[HSE06] interstitial H in amorphous In-Ta-O with an In/Ta atomic ratio of 5/1 (remark: a learned potential made the glass; probably too shallow; leaves out levels buried in the valence band): σ(occupied KS H level) over sites, q = -1 = 0.21 eV